Simulation summary

CoGaGe in P4/nmm was studied in DFT-LDA (remark: doubtful), where its E_form equals -0.29 eV/atom. The (100) surface of LaZrAs in P4/nmm (10.4 Å film) was studied in LDA (VWN) (remark: doubtful: it includes the strain energy of another functional's geometry), where its surface energy per unit area equals 1.49 J/m². Within r2SCAN meta-GGA, the (110) surface of full-Heusler TiRu2Si (18.9 Å film) is found to have an E_vac − EF of 4.33 eV. Magnesium on the barium site (next to 8 Ba, 4 Ca and 2 Sr) in Ba2SrCa in P4mm (1 in 16) was studied in HSE06 hybrid DFT, where its substitution energy E_sub equals 0.45 eV. The (110) surface of Heusler ScPd2In (6.9 Å film) was studied in r2SCAN+SOC, where its near-Fermi-level density of states (DOS, window half-width ≈ 0.2 eV) equals 0.590 states/eV per atom. A neutral indium antisite on the gold site in AuAg8In3 in P3m1 (48-atom cell) was studied in rMS-RPBEl (remark: doubtful), where its near-Fermi-level density of states (DOS, window half-width ≈ 0.4 eV) equals 0.248 states/eV per atom. Ti5NbAl2C4 in P3m1 was studied in HSE06 hybrid DFT, where its near-Fermi-level density of states (DOS, window half-width ≈ 0.4 eV) equals 0.257 states/eV per atom. Calcium on the magnesium site in MgIrNiGa in F-43m (25% Ca) was studied in GGA-PBEsol, where its near-Fermi-level density of states (DOS, window half-width ≈ 0.4 eV) equals 0.408 states/eV per atom. Within HSE12s, the (11-20) surface of In5AsSb4 in R-3m (6.3 Å film) (remark: doubtful: it includes the strain energy of another functional's geometry) is found to have a surface energy per unit area of 0.43 J/m². ZrCu2Ga in P6_3/mmc was studied in r2SCAN meta-GGA, where its unit cell dimension a equals 4.169 Å, its c-axis lattice parameter equals 8.037 Å, its density equals 7.909 g cm⁻³, its mean distance to the closest neighbouring atom equals 2.567 Å and its minimum atomic pair distance r_min equals 2.514 Å. Within mBEEF, FrLuS2 in R-3m is found to have a computed bandgap of 2.73 eV. cubic FeHfF6 was studied in r2SCAN meta-GGA, where its unit cell dimension a equals 8.067 Å.